DFT results

DFT (r2SCAN) gives orthorhombic RaNb₂Xe₅F₂₂ (Fmmm, no. 69) an average volume per atom of 19.9 Å³/atom. DFT (r2SCAN) predicts that V4InAlN2 (P-6m2) has an average volume per atom of 12.5 Å³/atom. DFT (r2SCAN) predicts that KHg6 (Pnma) has an average volume per atom of 28.7 Å³/atom. r²SCAN+rVV10 predicts that cubic Na₆MgBr₆Cl₂ (Fm3̄m, no. 225) has an average volume per atom of 25.5 Å³/atom. DFT (r2SCAN) gives hexagonal Cu₆AgSn (P6̄m2, no. 187) an average volume per atom of 13.4 Å³/atom. DFT (r2SCAN) predicts that KAlGeO4 (P63) has an average volume per atom of 15.3 Å³/atom. DFT (r2SCAN) gives hexagonal CaLaPt₈B₂ (P6/mmm, no. 191) an average volume per atom of 16.4 Å³/atom. DFT (r2SCAN) gives monoclinic Ca₃Rh₂Zn₄ (C2/m, no. 12) an average volume per atom of 20.3 Å³/atom.